Simulation summary

SnReS4 [P3m1] by DFT-LDA -> D(E) averaged from about 0.2 eV below to about 0.2 eV above EF 0.493 states/eV per atom, spin polarization ratio near the Fermi energy 56.87 %, largest atomic spin magnetic moment 0.541 Bohr magnetons
tungsten mononitride (WN) [P6₃mc, No. 186], -2.4% biaxial strain in the (10-10) plane by DFT (PBEsol) -> D(E) averaged from about 0.2 eV below to about 0.2 eV above EF 0.620 states/eV per atom, average Fermi velocity 4.072 10⁵ m/s, ΔE vs. the undeformed cell 19.67 meV per atom, mean in-plane normal stress in the tension-positive convention -10.75 GPa
Mn3Ni3Ge2 [Amm2] by vdW-DF-cx -> D(E) averaged from about 0.2 eV below to about 0.2 eV above EF 1.000 states/eV per atom, spin polarization ratio near the Fermi energy -9.20 %, largest atomic spin magnetic moment 2.124 Bohr magnetons
CdI2-type palladium ditelluride, at 1.5 GPa by SCAN -> D(E) averaged from about 0.2 eV below to about 0.2 eV above EF 0.460 states/eV per atom, average Fermi velocity 7.291 10⁵ m/s